| formula | symmetry | method | remark | maximum zone-center phonon frequency (no LO-TO splitting) [cm-1] |
|---|---|---|---|---|
| HfZr3Ti3Tl | #156 | PET-OMAD-S (machine-learned potential) | without LO-TO splitting | 216 |
| LaPt3Ge | #99 | PET-OMat-S (machine-learned potential) | without LO-TO splitting | 276 |
| Co4RhNi | #187 | PET-OMat-S (machine-learned potential) | without LO-TO splitting | 288 |
| Sc4H11F | Cm | PET-MAD-S 1.6 (machine-learned potential) | without LO-TO splitting | 1469 |
| Ti2RuGe2 | #127 | PET-OMat-S (machine-learned potential) | without LO-TO splitting | 302 |
| Co3Pt7 | C2/m | MACE-MPA-0 (machine-learned potential) | without LO-TO splitting | 198 |
| Hf3Ru3GeSi2 | #189 | SevenNet-0 (machine-learned potential) | without LO-TO splitting | 332 |
| ZnSi5 | #65 | DFT-PBEsol | without LO-TO splitting | 277 |
| Ni2Si3 | P-4c2 | MACE-MPA-0 (machine-learned potential) | without LO-TO splitting | 411 |
| Ga2Al4N5P | #156 | PET-OMat-S (machine-learned potential) | without LO-TO splitting | 795 |
| AgHg2GaTe4 | #82 | MACE-MPA-0 (machine-learned potential) | without LO-TO splitting | 168 |
| CoMnO2F2 | Cmmm | rVV10 | not the ground state; without LO-TO splitting | 653 |